Task: estimate the r²SCAN+rVV10 result for orthorhombic C₁₂H₁₆CoN₂O₈ in Imm2.
Answer: mean Co spin magnetic moment including the spin polarization it induces 3 Bohr magnetons

Q: What does r²SCAN+U give for monoclinic CCrKO₇P in P2₁?
A: The mean Cr spin magnetic moment including the spin polarization it induces is 2 Bohr magnetons.

Q: What does r²SCAN give for MoIr2Al8 in Immm?
A: The mean Mo spin magnetic moment including the spin polarization it induces is 0.57 Bohr magnetons.

Q: What does r²SCAN+U give for rhombohedral Mg₂Mn₃O₈ in R3̄m?
A: The mean Mn spin magnetic moment including the spin polarization it induces is 3 Bohr magnetons.